First-principles data

With PET-MAD-S 1.6 (machine-learned potential), we obtain for Pt2IrNiSi4 [Pm] (-1.5% uniaxial strain along [001]) an elastic strain energy of 1.883 meV atom⁻¹ and a uniaxial stress σ (positive in tension) of -2.852 GPa.
Calculations on Ba2ZrSnO6 [P4/mmm] (+2.4% biaxial strain in the (001) plane) with rigid-ion Morse (force field) yield an elastic strain energy of 17.14 meV atom⁻¹ and an average in-plane normal stress (+ tensile, − compressive) of 7.488 GPa.
With PET-MAD-S 1.6 (machine-learned potential), we obtain for tetragonal tungstic oxide [#129] (+3% strain along the [110] axis, no transverse cell relaxation) an elastic strain energy of 17.96 meV atom⁻¹ and a uniaxial stress σ (positive in tension) of 13.33 GPa.
With SevenNet-l3i5 (machine-learned potential), we obtain for ZrTi3Si4 [#47] (uniaxial strain ε = +2% along [100]) an elastic strain energy of 0.357 meV atom⁻¹ and a uniaxial stress σ (positive in tension) of 0.310 GPa.